Calculated properties

According to r2SCAN+rVV10, the reaction SiCl3* → SiCl2* + Cl* (further dissociation; following Si2Cl6 → SiCl3* + SiCl3*; the grafted Si is bonded to one Si of the surface; SiCl3 = trichlorosilyl) on bare Si(100)-p(2×2), buckled-dimer reconstruction (1.18 nm² cell) has a length of the new Cl-Si bond in the product of 2.09 Å and a length of the new Si-Si bond in the product of 2.42 Å.